Simulation summary

| compound | theory | remark | migration energy of the substitutional phosphorus–copper vacancy complex along [1-10] [eV] | migration energy of the substitutional phosphorus–copper vacancy complex along [11-2] [eV] | diffusion barrier of the P interstitial or interstitialcy along [1-10] [eV] | diffusion barrier of the P interstitial or interstitialcy along [11-2] [eV] |
|---|---|---|---|---|---|---|
| grain boundary diffusion of P along the Σ3(111)[1-10] symmetric tilt boundary of fcc Cu | DFT (r2SCAN) | this method missed its lab check | 0.60 | 0.60 | 0.32 | 0.32 |